Task: estimate the DFT-r2SCAN result for cubic PaSi₃ (Pm3̄m).
Answer: volume 17.3 Å³ per atom